Computed values

1. Co<sub>3</sub>NiSn<sub>2</sub> in P-3: r2SCAN meta-GGA (remark: the magnetic order is undecided) highest magnetic moment on any atom 1.91 μB, spontaneous magnetization 0.62 T, magnitude of the spin polarisation of the Fermi-level density of states 46 %, lowest energy among non-FM spin configurations, referenced to FM 0.0 meV per magnetic atom
2. MgMnB<sub>4</sub> in Pbam: r2SCAN meta-GGA magnetization M 0.00 μB per atom